formula, system, theory, remark, harmonic frequency ω [cm-1]
amorphous SiO2 with 4.1 OH per nm², "band of the Si-O stretch of OH bonded to Si (mixed with the bend of OH bonded to Si; motion of the slab's own bonds; the lower in wavenumber of 2 such; one mode per cell) at the reacting site before the step O-H* + (O)2MoCl3* → (O)3MoCl2* + HCl (earlier: MoCl5 binds at O-H and loses Cl as HCl, then the grafted group loses Cl as HCl to another O-H), 1.5 nm² cell", rev-vdW-DF2, "such values missed their lab check in r2SCAN+rVV10; one small patch, and a learned potential made the glass", 850